Computed values

CdI2-type hafnium disulfide, Hf-site Sc (Sc_Hf) / r²SCAN+rVV10 with HSE06 band edges (remark: this method missed its lab check) / maximum stable charge state 0.00 e / lower end of the stable charge-state range -1 e
h-boron nitride (P6_3/mmc, #194), interstitial P (P_i) / HSE06 (remark: a lower state may be missing; a further charge may be stable; this method missed its lab check) / maximum stable charge state 3 e / lower end of the stable charge-state range -2 e
beta-silicon nitride, Si-site Li (Li_Si) / HSE06 (remark: the carriers may be the host's own; a charge may not be stable) / maximum stable charge state 3 e
CuAu-I Ga0.5Al0.5As, Ga-site Fe (Fe_Ga), ordered alloy / DD-RSH-CAM (remark: this method missed its lab check) / maximum stable charge state 0.00 e / lower end of the stable charge-state range -1 e
cubic yttrium oxide (Ia-3, #206), interstitial Si (Si_i) / r²SCAN with HSE06 band edges (remark: a lower state may be missing) / maximum stable charge state 4 e / lower end of the stable charge-state range -2 e
ordered Hf0.5Zr0.5O2 (P2_1, #4), Hf-site Ti (Ti_Hf), ordered alloy / r²SCAN with HSE06 band edges (remark: the carriers may be the host's own; a charge may not be stable; this method missed its lab check) / maximum stable charge state 2 e
hafnium oxide (HfO2) (Pca2_1, #29), interstitial Mg (Mg_i) / DD-RSH-CAM (remark: the carriers may be the host's own; a lower state may be missing; a further charge may be stable; this method missed its lab check) / maximum stable charge state 2 e / lower end of the stable charge-state range 0.00 e
indium arsenide (InAs), In-site Mo (Mo_In) / DD-RSH-CAM (remark: a further charge may be stable; this method missed its lab check) / maximum stable charge state 1 e / lower end of the stable charge-state range 0.00 e
ferroelectric lithium tantalate, interstitial W (W_i) / DD-RSH-CAM (remark: a lower state may be missing; a further charge may be stable; the guest may have taken a host atom's site; this method missed its lab check) / maximum stable charge state 6 e
wurtzite cadmium sulfide (P6_3mc, #186), Cd-site Mg (Mg_Cd) / DD-RSH-CAM (remark: a charge may not be stable; a further charge may be stable) / maximum stable charge state 2 e / lower end of the stable charge-state range 0.00 e
MgAl2O4 spinel (Fd-3m), interstitial N / HSE06 (remark: a lower state may be missing; a further charge may be stable; this method missed its lab check) / maximum stable charge state 3 e / lower end of the stable charge-state range -3 e
ordered Ge0.25Si0.75 (P-4m2, #115), Si-site Be (Be_Si), ordered alloy, 2g site coordinated by 2 Si and 2 Ge, mean distance 2.38 Å / HSE06 (remark: a further charge may be stable; this method missed its lab check) / maximum stable charge state 0.00 e / lower end of the stable charge-state range -2 e
wurtzite GaN (P63mc), As on N's site / DD-RSH-CAM (remark: a charge may not be stable) / maximum stable charge state 3 e
sinoite (disilicon dinitride oxide), interstitial Mg (Mg_i) / r²SCAN with HSE06 band edges (remark: a lower state may be missing; the carriers may be the host's own; a further charge may be stable) / maximum stable charge state 2 e / lower end of the stable charge-state range 0.00 e
3C-silicon carbide, Si-site Mn (Mn_Si) / DD-RSH-CAM (remark: this method missed its lab check) / maximum stable charge state 1 e / lower end of the stable charge-state range -2 e
MgO (Fm-3m), Al on Mg's site / HSE06 (remark: this method missed its lab check) / maximum stable charge state 1 e / lower end of the stable charge-state range 0.00 e
2H-tungsten diselenide, interstitial Mg (Mg_i) / HSE06 (remark: a further charge may be stable; a lower state may be missing; this method missed its lab check) / maximum stable charge state 2 e / lower end of the stable charge-state range 0.00 e
ferroelectric lithium niobate, Li-site Ta (Ta_Li) / r²SCAN with HSE06 band edges (remark: a further charge may be stable) / maximum stable charge state 4 e / lower end of the stable charge-state range 1 e
cubic ceria, Ce-site B (B_Ce) / HSE06 (remark: not checked against measurements) / maximum stable charge state 3 e / lower end of the stable charge-state range -1 e
gallium phosphide (GaP), Ga-site Hf (Hf_Ga) / r²SCAN with HSE06 band edges (remark: this method missed its lab check) / maximum stable charge state 1 e / lower end of the stable charge-state range -1 e
zinc-blende GaAs (F-43m), Sb on Ga's site / DD-RSH-CAM / maximum stable charge state 2 e / lower end of the stable charge-state range 0.00 e
paratellurite (tellurium dioxide), Te-site Nb (Nb_Te) / r²SCAN with HSE06 band edges (remark: this method missed its lab check) / maximum stable charge state 1 e / lower end of the stable charge-state range -1 e
rutile magnesium fluoride (P4_2/mnm, #136), interstitial Li (Li_i) / DD-RSH-CAM (remark: a lower state may be missing; a further charge may be stable; this method missed its lab check) / maximum stable charge state 1 e / lower end of the stable charge-state range 0.00 e
substitutional defect Ge_Mo in an unsupported 2H-MoSe2 sheet one monolayer thick / dielectric-dependent range-separated hybrid r²SCAN / highest stable charge state 1 e / lowest accessible stable charge state q -2 e
aluminum nitride (AlN), Al-site B (B_Al) / DD-RSH-CAM (remark: a further charge may be stable) / maximum stable charge state 2 e / lower end of the stable charge-state range 0.00 e
B-tantalum pentoxide, O-site F (F_O), 8f Wyckoff site, 2 Ta neighbours, mean distance 1.92 Å / DD-RSH-CAM (remark: a further charge may be stable; this method missed its lab check) / maximum stable charge state 1 e / lower end of the stable charge-state range 0.00 e
zinc-blende GeSi (F-43m), Bi on Si's site / DD-RSH-CAM (remark: this method missed its lab check) / maximum stable charge state 1 e / lower end of the stable charge-state range 0.00 e
AlSb (F-43m), Si on Sb's site / r²SCAN+rVV10 with HSE06 band edges (remark: this method missed its lab check) / maximum stable charge state 0.00 e / lower end of the stable charge-state range -1 e
alpha-tin monoxide, interstitial Fe (Fe_i) / r²SCAN+rVV10 with HSE06 band edges (remark: a lower state may be missing; a further charge may be stable; this method missed its lab check) / maximum stable charge state 1 e / lower end of the stable charge-state range 0.00 e
zinc-blende ZnSe (F-43m), interstitial Mo / DD-RSH-CAM (remark: a lower state may be missing; a further charge may be stable; this method missed its lab check) / maximum stable charge state 3 e / lower end of the stable charge-state range 0.00 e
ordered InAs0.25P0.75 (P-43m, #215), P-site H (H_P), ordered alloy / r²SCAN+rVV10 with HSE06 band edges / maximum stable charge state 2 e / lower end of the stable charge-state range 0.00 e
Al7BN8 (Cm, #8), interstitial As (As_i), ordered alloy / HSE06 (remark: a lower state may be missing; a further charge may be stable; this method missed its lab check) / maximum stable charge state 3 e